DFT results

We ran r2SCAN-D4/SMD//B3LYP-D4 with no outer waters on the aqueous conversion of [Ge(HPO4)(OH)4]²⁻ (trigonal bipyramidal, singlet, ligand bound by 1 phosphoryl O, protonated at phosphoryl O) to [Ge(PO4)(OH)3]²⁻ (trigonal bipyramidal, singlet, ligand bound by 2 phosphoryl O) (balanced by liquid water; ligand, in any protonation state: phosphate) (remark: not checked against measurements) and found that its ΔG° at 25 °C is 10.9 kJ/mol.

When a top Y atom (originally bonded to 5 O) carrying 1 HCOO (the surface has 1 H on its O atoms) on clean Y₂O₃(111) surface of the bixbyite phase (1.94 nm^2 surface supercell) is calculated with r2SCAN+rVV10 (remark: a state may be metastable), the Bader net atomic charge (NAC) of Y is 2.23 e, the combined Bader charge of the ligands is -0.87 e, the outward atomic displacement of Y is 0.06 Å, the shortest surface bond of the Y atom is 2.16 Å and the no. of Y-surface bonds left is 5.

When interstitial Cl in RhAl (Pm-3m) (most stable site, Cl next to 2 Al and 4 Rh, Cl taken from HCl with release of H2) is calculated with r2SCAN+rVV10 on rescaled r2SCAN geometries (remark: not checked against measurements; the small cell strains the interstitial, raising its energy), the solution energy E_sol excluding zero-point energy is 8.12 eV and the energy of dissolution (r2SCAN ZPVE included) is 8.14 eV.

When a Ga atom (neighbours O at 1.89, 1.97, 1.99, 2.06 and 2.07 Å; H at 1.78 Å; nearest metal In at 3.10 Å; 1.78 Å from the defect) at interstitial H (charge -1; as H on metal; nearest metals Ga at 1.8 Å, In at 2.0 Å, In at 2.7 Å, In at 3.0 Å and Ga at 3.0 Å) in amorphous In-Ga-Zn oxide (In:Ga:Zn = 2:2:1) is calculated with LAK ΔSCF on r2SCAN geometries (remark: not checked against measurements; a learned potential made the glass; usually not the lowest form at this charge; without the cell's charged background, about 0.2 eV higher per unit of positive charge), the Ga 2p chemical shift in binding energy, referenced to the average of all Ga sites in the defect-free film is -0.37 eV.